- Rh5Te8 [P-3m1, #164], P_Te defect (3-fold site), 1 in 16: LDA N(E) within ~0.4 eV of E_F 0.595 states/eV per atom
- La3Bi2Te [Immm, #71], neutral H_i defect, 30-atom cell: PBEsol N(E) within ~0.4 eV of E_F 0.384 states/eV per atom
- TaSe2 [P-6m2], Ga substituting for Ta (site 1 of 3), 25% Ga: r2SCAN+D3(BJ) N(E) within ~0.4 eV of E_F 0.621 states/eV per atom
- Rb2CaAgF6 [P4/mmm]: r2SCAN N(E) within ~0.4 eV of E_F 0.220 states/eV per atom
- HfMoCr4 [F-43m, #216]: vdW-DF N(E) within ~0.4 eV of E_F 1.107 states/eV per atom
- layered perovskite Sr2RuO4 [I4/mmm]: HISS N(E) within ~0.4 eV of E_F 0.318 states/eV per atom
- MgHfNi4 [F-43m], neutral Hf vacancy, 24-atom cell: TPSS N(E) within ~0.4 eV of E_F 0.877 states/eV per atom
- V4C3 [Cmmm, #65], neutral Va_V defect (5-fold site), 28-atom cell: WC N(E) within ~0.4 eV of E_F 0.553 states/eV per atom